[HSE06] InPtTi6 in Pm-3, 6 GPa: electronic DOS in a window of about ±0.2 eV centered on the Fermi energy = 0.600 states/eV per atom
[HSE06] Mn2NiSn in P4/mmm: electronic DOS in a window of about ±0.2 eV centered on the Fermi energy = 0.318 states/eV per atom, degree of spin polarisation around E_F = -17.52 %, largest single-site spin moment (m_max) = 4.382 μ_B
[PBEsol] D019 Co3W in P63/mmc, biaxially strained by -0.8% in the (10-10) plane: electronic DOS in a window of about ±0.2 eV centered on the Fermi energy = 0.782 states/eV per atom, degree of spin polarisation around E_F = -1.37 %, largest single-site spin moment (m_max) = 0.288 μ_B, energy relative to the unstrained structure = 2.867 meV per atom, average in-plane stress (σ_xx + σ_yy)/2 (tensile > 0) = -4.898 GPa
[SCAN] MgPd4Pt4 in I4/mmm: electronic DOS in a window of about ±0.2 eV centered on the Fermi energy = 1.074 states/eV per atom
[r²SCAN] C3PSc4 in R-3m: electronic DOS in a window of about ±0.2 eV centered on the Fermi energy = 0.550 states/eV per atom, Hill shear modulus = 66.26 GPa, Young's modulus (Voigt–Reuss–Hill average) = 170.8 GPa, c11 = 228.7 GPa, c12 = 91.57 GPa, c13 = 96.74 GPa
[PBEsol] Ga2LaPd2Pt in Cmmm: electronic DOS in a window of about ±0.2 eV centered on the Fermi energy = 0.453 states/eV per atom
[PBEsol] molybdenum triboride in R-3m: electronic DOS in a window of about ±0.2 eV centered on the Fermi energy = 0.259 states/eV per atom
[PBEsol] NiPb2Sr in Cmcm, 1.5 GPa: electronic DOS in a window of about ±0.2 eV centered on the Fermi energy = 0.587 states/eV per atom
[PBEsol] Pt3Ti5 in P4/mmm: electronic DOS in a window of about ±0.2 eV centered on the Fermi energy = 1.024 states/eV per atom
[PBEsol] Fe2Ir2Pd3Pt in Pmmm, with the lattice vectors of Fe2PtPd3Ni2: electronic DOS in a window of about ±0.2 eV centered on the Fermi energy = 1.118 states/eV per atom, degree of spin polarisation around E_F = -17.09 %, largest single-site spin moment (m_max) = 2.958 μ_B
[vdW-DF2] NbGe2 in I4/mmm, +1.5% biaxial strain in the (001) plane, other dimensions held: electronic DOS in a window of about ±0.2 eV centered on the Fermi energy = 0.422 states/eV per atom, avg. Fermi velocity v_F = 5.615 10⁵ m/s, energy relative to the unstrained structure = 5.942 meV per atom, average in-plane stress (σ_xx + σ_yy)/2 (tensile > 0) = 3.409 GPa
[AM05] Au3Ni4In2 in C2/m: electronic DOS in a window of about ±0.2 eV centered on the Fermi energy = 0.519 states/eV per atom